According to r²SCAN, from the optical spectrum, Ta₃Se in P4/nmm, no. 129 (wavelength: 633, thickness: 10) has a Drude plasma energy ħω_p of 3.94 eV.
According to DFT-r2SCAN, CsBiO₂ in C2/c, no. 15 has a density ρ of 6.32 g/cc, an energy above the lowest-energy combination of other phases of -16 meV atom⁻¹ and an atomization energy per atom of 3.62 eV per atom.
According to r²SCAN, with independent particles, ordered Hf₀.₅Ti₀.₅N in P4/mmm, no. 123 has a film extinction coefficient at 365 nm of 0.71 and a n_film(365 nm) of 1.88.
According to DFT-r2SCAN, MnVS3 in R-3 has an imaginary part of the interband dielectric function averaged over 800–2500 nm of 16.9, an average C_abs/V of a small sphere in water (λ = 700–1350 nm) of 11.0 μm² per μm³ and an average C_abs/V of a small sphere in water (λ = 400–700 nm) of 11.6 μm² per μm³.
At the Boltzmann equation in r²SCAN level, BaAl₂O(BO₃)₂ in R32, no. 155 shows a Wigner coherence term as a fraction of the total lattice thermal conductivity at 300 K (r2SCAN, Boltzmann transport) of 35.57 %, a κL,max/κL,min at 300 K (r2SCAN, BTE) of 1.83, a r2SCAN BTE phonon thermal conductivity κph in the direction of poorest heat conduction at 300 K of 0.92 W/mK, a mean phonon Γ/ω (r2SCAN, 300 K) of 8.0 % and a r2SCAN BTE lattice thermal conductivity at 300 K, averaged over x, y and z of 1.43 W/mK.
According to DFT-r2SCAN, Ti₃ON in C2/m, no. 12 has an E_form of -1.9 eV per atom.
According to r²SCAN+rVV10, ordered GeSe₀.₂₅S₀.₇₅ in P1̄, no. 2 has a phononic thermal conductivity κph parallel to the crystallographic a axis at 300 K from the BTE at the r2SCAN level of 5.07 W/mK, a b-axis lattice thermal conductivity at 300 K from the Boltzmann transport equation with r2SCAN of 4.97 W/mK, a lattice contribution to the c-axis thermal conductivity at 300 K from Boltzmann transport theory at the r2SCAN level of 1.99 W/mK, a κ-weighted median phonon MFP (r2SCAN, BTE, 300 K) of 32.1 nm, a κL (avg., isotopically pure, 300 K, r2SCAN-BTE) of 4.21 W/mK and a relative weight of four-phonon processes in the scattering of heat-conducting phonons at 300 K (r2SCAN Boltzmann transport) of 9.1 %.
At the DFT-r2SCAN level, WGeAs(1 0 1̄) in C2/m, no. 12 shows a specific surface energy of 1.4 J/m^2.
At the DFT-r2SCAN level, the (11-22) surface of BaTa2O6 in P-31m shows a specific surface energy of 0.7 J/m^2.
According to DFT-PBEsol, Zr₂InC MAX phase in P6₃/mmc, no. 194 has an electrical resistivity at 300 K of 14 μΩ-cm.
According to DFT-r2SCAN, Hf₃MnCo₈ in R3m, no. 160 has a density ρ of 11.10 g/cc, an energy above the lowest-energy combination of other phases of 12 meV atom⁻¹, an atomization energy per atom of 5.28 eV per atom and a DOS at the Fermi level of 0.87 per eV per atom.
At the DFT-r2SCAN level, Ag₂AsSe₃ in Imm2, no. 44 shows a magnetic moment per atom of 0.0 μ_B/atom.
According to r²SCAN+rVV10, Bi2ZnO4 in C2/m has a volume per atom of 15 Å³/atom.
According to phonons alone in r²SCAN, at 300 K, tetragonal tungsten silicide in I4/mmm, no. 139 has a r2SCAN electron mean free path at 300 K of 48.4 nm.
According to r²SCAN+rVV10, Be2Si2As3P in C2 has a modulus of elasticity in shear of 67 GPa and a modulus of elasticity in tension of 161 GPa.
At the DFT (LDA) level, InGa₂Te₃ in C2/m, no. 12 shows a volume per atom of 30 Å³/atom.